Calculated properties

Crystal  System  Theory  Remark  Defect transition level (+1/0) above EV of Si₀.₂₅Ge₀.₇₅ [eV]
a Ge vacancy near the interface of SiO2 on relaxed Si0.25Ge0.75(001)  9.0 Å into the Si0.25Ge0.75 from interface 2, at a site bonded to 3 Ge + 1 Si  TASK  one site in one model; one charge is only metastable; a nearby site is lower; a lower state of another sort isn't counted; not converged with the cell's size; the same calculation in HSE06 missed its lab check  -0.26